DFT results

gaseous Mo(NtBu)F2⁺, doublet, cation of: (tert-butylimido)difluoromolybdenum / ωB97X-D3(BJ) / net atomic charge of molybdenum in the Hirshfeld scheme 1.11 e / total Hirshfeld charge of the NC(CH₃)₃ imido fragment 0.24 e / Hirshfeld charge per F atom -0.18 e / Mo Hirshfeld spin population 1.00 / Hirshfeld spin population of the tert-butylimido group -0.06 / Hirshfeld spin density on each fluorine atom 0.03
gaseous MoMe⁻, quintet, anion of: methylmolybdenum / ωB97X-D3(BJ) / net atomic charge of molybdenum in the Hirshfeld scheme -0.59 e / Hirshfeld (stockholder) charge of the coordinated methyl group -0.41 e / Mo Hirshfeld spin population 3.92 / spin population on the CH₃ ligand from Hirshfeld analysis 0.08
gaseous Mo(EtCp)(CO)2⁺, singlet, rearranged, cation of: dicarbonyl(ethylcyclopentadienyl)molybdenum / ωB97X-D3(BJ) (remark: a ground state's spin is unsure) / net atomic charge of molybdenum in the Hirshfeld scheme 0.50 e
gaseous MoMe2⁻, sextet, anion of: dimethylmolybdenum / ωB97X-D3(BJ) (remark: a ground state's spin is unsure) / net atomic charge of molybdenum in the Hirshfeld scheme 0.05 e / charge per CH3 ligand (Hirshfeld) -0.52 e / Mo Hirshfeld spin population 4.69 / spin population (Hirshfeld) of each Me ligand 0.15